{"formula": "Bi3Te2S", "sg": "P-3m1", "case": "Ta substituting for Bi (next to 3 Bi), 1 in 18", "xc": "LDA+U", "theoretical electronic gap between occupied and empty levels [eV]": 0.000}
{"formula": "Ti2TaNbO8", "sg": "Cm", "case": "N substituting for O (site 1 of 8), 1 in 32", "xc": "MACE-MPA-0 (machine-learned potential)", "substitution energy [eV]": 2.29}
{"formula": "monoclinic iron(II) tantalate (010) surface", "sg": "C2/m, #12", "case": "5.6-Å-thick slab", "xc": "r2SCAN+rVV10", "total magnetic moment per atom [μ_B/atom]": 0.44}
{"formula": "tetragonal LiRbBr2", "sg": "P4/nmm, #129", "xc": "DFT-PBEsol", "remark": "doubtful: the cell is unstable against strain in DFT", "elastic stiffness constant C11 [GPa]": 16.32, "elastic stiffness constant C12 [GPa]": 33.18, "elastic stiffness constant C13 [GPa]": 4.88, "elastic stiffness constant C33 [GPa]": 32.34, "elastic stiffness constant C44 [GPa]": 4.63}
{"formula": "orthorhombic PtHfGe (001) surface", "sg": "Pnma, #62", "case": "19.1-Å-thick slab", "xc": "WC", "remark": "doubtful: it includes the strain energy of another functional's geometry", "surface energy [J m-2]": 2.37}
{"formula": "TlSnCl3", "sg": "R-3", "case": "neutral Sn vacancy, 30-atom cell, from the pure elements", "xc": "DFT (LDA)", "remark": "doubtful: it includes the strain energy of another functional's geometry", "defect formation energy [eV]": 1.17}
{"formula": "orthorhombic Mn2Sc2SiGe", "sg": "Pmn21, #31", "xc": "HISS", "remark": "not the ground state", "total magnetic moment per atom [μ_B/atom]": 1.29}
{"formula": "Mo3W2", "case": "(110)-oriented film, thickness: approx. 9 Å", "xc": "hybrid DFT (HSE06)", "theoretical energy band gap [eV]": 0.00}
{"formula": "trigonal tin ditelluride (0001) surface", "sg": "P-3m1, #164", "case": "5.7-Å-thick slab", "xc": "DFT-PBEsol", "surface energy [J m-2]": 0.22}
{"formula": "cubic BiInAg4", "sg": "F-43m, #216", "case": "neutral silver antisite on the indium site (Ag_{In}), supercell size: 24 atoms", "xc": "mBJ", "theoretical electronic gap between occupied and empty levels [eV]": 0.000}
{"formula": "cubic BiTa3K4O12", "sg": "Im-3m, #229", "case": "neutral oxygen self-interstitial (O_{i}), vs. pure elements, 40 atoms/cell", "xc": "MACE-MPA-0+D3(BJ) (machine-learned potential)", "defect formation energy [eV]": 1.98}
{"formula": "rhombohedral Al2Co3Mo3 (10-10) surface", "sg": "R32, #155", "case": "8.0-Å-thick slab", "xc": "hybrid DFT (HSE06)", "theoretical energy band gap [eV]": 0.00}
{"formula": "tetragonal Al5Cu", "sg": "P4/mmm, #123", "case": "substitutional zinc impurity at the aluminum site (Zn_{Al}) (site 1 of 3), substitution level 1/20", "xc": "hybrid DFT (HSE06)", "remark": "doubtful: it includes the strain energy of another functional's geometry", "substitution energy [eV]": 0.02}
{"formula": "tetragonal Pt2Mo2Ti3Ta", "sg": "I4mm, #107", "xc": "PET-OMAD-S (machine-learned potential)", "compression modulus [GPa]": 193}
{"formula": "Mg3Y3Pt2Al", "sg": "P31m", "case": "neutral Pt vacancy, 54-atom cell", "xc": "DFT (r2SCAN)", "density of states within about 0.4 eV of the Fermi energy [states/eV per atom]": 0.658}
{"formula": "trigonal Sn3Pb3SSe5", "sg": "P3m1, #156", "case": "substitutional antimony impurity at the tin site (Sb_{Sn}) (site 2 of 3), substitution level 1/12", "xc": "WC", "remark": "doubtful: it includes the strain energy of another functional's geometry", "substitution energy [eV]": 1.04}
{"formula": "tetragonal SnCu2AgSe4", "sg": "I-42m, #121", "case": "substitutional indium impurity at the tin site (In_{Sn}), substitution level 1/4", "xc": "DFT-PBEsol", "density of states within about 0.4 eV of the Fermi energy [states/eV per atom]": 0.514}
{"formula": "D022 vanadium trialuminide", "sg": "I4/mmm, #139", "case": "substitutional gold impurity at the aluminum site (Au_{Al}) (site 2 of 2), substitution level 1/27", "xc": "DFT-PBEsol", "substitution energy [eV]": -0.08}
{"formula": "orthorhombic Pd3Sb2", "sg": "Ibam, #72", "xc": "DFT (r2SCAN)", "lattice parameter a [Å]": 6.601, "lattice parameter b [Å]": 10.91, "cell parameter along the c axis [Å]": 5.314, "calculated density [g/cm³]": 9.764, "nearest-neighbor distance averaged over all atoms [Å]": 2.643, "shortest interatomic distance [Å]": 2.640}
{"formula": "Pt5Pd3", "sg": "P4/mmm", "case": "(110) surface, 3.9 Å film", "xc": "DFT-PBEsol", "surface energy [J m-2]": 2.18}
{"formula": "β-zirconium monosilicide (100) surface", "case": "11.2-Å-thick slab", "xc": "DFT (r2SCAN)", "density of states within about 0.2 eV of the Fermi energy [states/eV per atom]": 0.606}
{"formula": "LaRhNiGa2", "sg": "P4/nmm", "case": "(100) surface, 6.4 Å film", "xc": "DFT (r2SCAN)", "remark": "doubtful", "density of states within about 0.2 eV of the Fermi energy [states/eV per atom]": 0.676}
{"formula": "monoclinic Ga2Zn2Mn3", "sg": "C2/m, #12", "xc": "PBEsol+DMFT", "maximum dynamically screened moment of a d shell in the paramagnetic state [μB]": 2.724, "max. instantaneous d moment [μB]": 3.074}
{"formula": "CoPd6Zn", "sg": "P4/mmm", "case": "neutral Co-on-Zn antisite, 32-atom cell, from the pure elements", "xc": "PET-OMat-S (machine-learned potential)", "defect formation energy [eV]": 1.47}